First-principles data

Cu6Pt [R-3m] | r2SCAN+D3(BJ) | formation energy: -0.04 eV atom⁻¹
Ag6AsPO6 [R3] | AM05 (remark: doubtful: it includes the strain energy of another functional's geometry) | formation energy: -0.60 eV atom⁻¹
Co2Mo2W [I4mm] | hybrid DFT (HSE06) (remark: doubtful: it includes the strain energy of another functional's geometry) | formation energy: 0.14 eV atom⁻¹
Zn2MoTi2Zr [Cmmm] | AM05 | formation energy: -0.16 eV atom⁻¹
β-ZnP2 [P21/c] | rVV10 (remark: doubtful: it includes the strain energy of another functional's geometry) | formation energy: -0.25 eV atom⁻¹ [experiment: ZnP2 (tetragonal, P41212): formation enthalpy = -101.7 kJ/mol, or -0.3513 eV/atom (298 K)]
BeGeSb2 [I-42d] | PET-OMat-S (machine-learned potential) | formation energy: 0.04 eV atom⁻¹
Ga2ZnMgSr [I-4m2] | hybrid DFT (HSE06) | formation energy: -0.35 eV atom⁻¹
InCuY4 [P21/m] | r2SCAN+SOC (remark: doubtful: it includes the strain energy of another functional's geometry) | formation energy: -0.31 eV atom⁻¹
Sn2Pd3Mg2 [R3m] | hybrid DFT (HSE06) (remark: doubtful: it includes the strain energy of another functional's geometry) | formation energy: -0.78 eV atom⁻¹
RuO2 [C2/m] | vdW-DF-cx (remark: doubtful: it includes the strain energy of another functional's geometry) | formation energy: -1.13 eV atom⁻¹ [experiment: RuO2 (tetragonal, P42/mnm): formation enthalpy = -305 kJ/mol (298 K)]
MAX-phase GaV2C | PET-OMat-S (machine-learned potential) | formation energy: -0.55 eV atom⁻¹
CoZr2Hf [Cmc21] | OFR2 (remark: doubtful: it includes the strain energy of another functional's geometry) | formation energy: -0.21 eV atom⁻¹
Ni8LaSr3 [R3m] | DFT-PBEsol | formation energy: -0.07 eV atom⁻¹
Al4Ag5Ni3Ti4 [P-43m] | hybrid DFT (HSE06) | formation energy: -0.22 eV atom⁻¹
ordered Hf2.5Zr0.5O [C2] | MACE-MPA-0 (machine-learned potential) | formation energy: -1.44 eV atom⁻¹
InGaNSb [Pmn21] | DFT-PBEsol | formation energy: 0.07 eV atom⁻¹